PBEsol ΔSCF on r2SCAN+rVV10 geometries predicts that an O atom (in C7H6O; bonded to C, and to Si of the surface; accepting an H bond from O) of reacted benzaldehyde (inserted into a surface Si-O bond) on OH-terminated amorphous SiO2 (4.1 OH nm⁻²) (surface coverage 0.69 nm⁻²) (remark: not checked against measurements; one small patch, and a learned potential made the glass; the surface is metastable, as it has a lower form; other products may be lower) has a core-level O 1s binding-energy shift (relative to O bonded to C in gaseous benzaldehyde) of 0.95 eV. DFT (r2SCAN) gives an O atom (bonded to 1 In, 1 Ga and 2 Zn; 3.26 Å from the defect) at an O vacancy holding one H (charge +1; as H on metal; the missing O was bonded to 1 In and 2 Zn; nearest metals Zn at 1.5 Å, Zn at 1.6 Å, In at 2.5 Å, Ga at 2.9 Å and Zn at 3.4 Å) in InGaZnO4 (amorphous, low density, 5.53 g/cm³) (remark: not checked against measurements; a learned potential made the glass; without the cell's charged background, about 0.2 eV higher per unit of positive charge; with the core hole its sign may differ) an initial-state ΔBE(O 1s) vs. the O mean in the defect-free film of 0.17 eV and an O 1s binding energy shift in the initial-state approximation, relative to the same atom without the defect of -0.10 eV. harmonic transition-state theory on rev-vdW-DF2 predicts that the reaction Ru(Cp)* → Ru(cyclo[CCHCHCHCH])* + H* on Ru(10-15) (remark: this method missed its lab check on barriers; the barrier may be far too high, as the path may not begin at the reactant's lowest pose) has a log10 of the forward rate constant in s⁻¹ at 200 °C of 3.8, a log10 of the forward rate constant in s⁻¹ at 300 °C of 5.4, a log10 of the forward rate constant in s⁻¹ at 400 °C of 6.6 and a 300 °C reverse rate constant per site at unit coverages, log10(k/s⁻¹) of 4.6. r2SCAN+rVV10 with PBEsol's Born charges and ε∞ gives perovskite SrTiO3 with 1 Sr replaced by Ba in a supercell of 4 formula units ((001) film at -2% biaxial strain, space group Cmm2, pseudocubic axes a ≤ b, single domain at 0 K and fixed strain) (remark: this method missed its lab check; for one orientation of the dopants; the cell is polar, so this may be a frozen ferroelectric's response; its symmetry isn't settled; r2SCAN+rVV10 missed a lab check of how strain shifts anatase's soft mode; omits the quantum motion that keeps real SrTiO3 non-polar) a field-induced polarization perpendicular to the film at 1 MV/cm, for the softer field polarity of 4.37 μC cm⁻² and an out-of-plane Wst at 1 MV/cm (softer field polarity) of 2.20 J/cm³.